Computed values

HSE06 on r2SCAN+rVV10 geometries predicts that a substrate-free ZrO2 film with a thickness of 8 cation layers, cut parallel to the (100) plane of the polar Pca21 crystal (c as the polar axis, uptake of 2 H2O per surface in a 26 Å² cell) (remark: not checked against measurements; sensitive to the arrangement of H) has a magnitude of the difference between its faces' vacuum levels of 0.00 eV and a change in ionisation energy from the bare film (from the bulk band edge, mean of both faces) of -1.51 eV.